Computed values

crystal, case, method, remark, min E_m (single hop) [eV]
an extra W atom in amorphous Ru50Ti50, "relaxed from the largest voids, mean over sites", RPBE on r2SCAN geometries, the same calculation in r2SCAN missed its lab check; a learned potential made the glass; single hops understate the barrier to diffusion, 1.01